First-principles data

crystal; symmetry; case; experiment; functional; remark; IP [eV]
Hf1 O2; -; (100) thin film, about 10 Å thick, with S for the outermost O; -; HSE06@PBE; -; 7.2
rhombohedral As1 Ga4 P2 Sb1 (11-20) surface; R3m; 10.0 Å film; -; r2SCAN meta-GGA; -; 5.1
rhombohedral In1 Sb1 Se1 Te2; R3m; 2D sheet, 1 layer; -; DFT-LDA; doubtful; 5.1
trigonal Al1 N3 Sc1 Y1 (11-20) surface; P3m1; 9.5 Å film; -; r2SCAN meta-GGA; -; 3.2
orthorhombic B1 N1; Fmm2; 2D sheet, 2 layers; -; rev-vdW-DF2; -; 5.9
trigonal Cd1 S1 Se1 Zn1 (11-20) surface; P3m1; 6.1 Å film; -; r2SCAN meta-GGA; -; 6.2
rhombohedral Sb2 Sn1 Te4; R-3m; 2D sheet, 2 layers; -; rev-vdW-DF2; -; 4.9
cristobalite-like GeSe2 (110) surface; I-42d; 14.3 Å film; -; r2SCAN meta-GGA; -; 6.4
rhombohedral B2 N1 P1 (11-20) surface; R3m; 5.8 Å film; -; DFT (PBEsol); -; 5.4
diamond-cubic Ge; Fd-3m; (110) surface, 16.1 Å film, hydrogen-capped; -; PBE+D3(BJ); -; 4.3
monoclinic Hf1 Na2 O4 Zn1 (010) surface; C2/m; 7.8 Å film; -; DFT-LDA; -; 4.5
cubic Br6 Ca1 Cs2 Zn1 (110) surface; Fm-3m; 11.8 Å film; -; DFT (PBE); -; 6.2
rhombohedral In2O3 (0001) surface; -; 4.8 Å film; In2O3 (Ia-3): ionisation energy 8.15 eV; DFT (PBEsol); -; 5.6
Sn2Pt2S3Se5; -; sheet; -; MS2; doubtful; 6.2
Ca1 F2; -; (111) thin film, about 9 Å thick; -; r2SCAN meta-GGA; -; 8.6
α-PbO2-type SnO2; Pbcn; (001) surface, 10.5 Å film; SnO2 (P42/mnm): ionisation energy 7.9 eV (valence band maximum relative to vacuum); PW91; -; 7.3
monoclinic Bi1 Sb1 Te3; C2/m; 2D sheet, 2 layers; -; HSE06 hybrid DFT; -; 5.0
Ga1 In1 S1 Te1; -; 2D sheet; -; DFT (PBE); doubtful; 5.4
O3-NaCoO2 (11-20) surface; R-3m; 8.8 Å film; -; PW91; -; 3.4
orthorhombic Al1 Ga2 N3 (010) surface; Imm2; 19.1 Å film; -; DFT (PBE); -; 5.8
NbFeSb half-Heusler (110) surface; -; 4.2 Å film; -; DFT (PBE); doubtful; 4.2
rhombohedral Br1 Cl3 Li4 (11-20) surface; R-3m; 5.6 Å film; -; DFT (PBE); -; 6.1
W2MoS6; Cm; sheet, 1 layer; -; HSE06@PBE; -; 6.0
monoclinic Mo1 S3 Se1 W1; Cm; 2D sheet, 1 layer; -; HSE06@PBE; doubtful; 6.0
zinc-blende GaN; F-43m; (110) surface, 11.3 Å film; "GaN (P63mc): ionisation energy 7.5 eV (p-type; sum of electron affinity and band gap)"; r2SCAN meta-GGA; -; 5.9
trigonal As2 Ga1 In1 (11-20) surface; P3m1; 6.2 Å film; -; BLYP; -; 4.9
orthorhombic Ge1 Si1 (010) surface; Imm2; 19.4 Å film, hydrogen-capped; -; DFT (PBEsol); -; 4.3
2H-SnS2; -; 2D sheet, 1 layer; SnS2 (P-3m1): ionisation energy 6.44 eV (single crystal, 300 K, slight surface contamination, possible band bending, XPS); r²SCAN+D3(BJ); -; 7.1
ZnSiO3; C2/m; (100) surface, 17.6 Å film; -; HSE06@PBE; -; 7.7
rhombohedral Cr1 Cu1 S2 (11-20) surface; R3m; 7.0 Å film; -; HSE06 hybrid DFT; -; 5.8
hexagonal Al1 In1 O3 (10-10) surface; P63/mmc; 5.6 Å film; -; PBE0@PBE; -; 7.7
KI; -; (001) film, about 10 Å thick; -; DFT (PBEsol); -; 5.7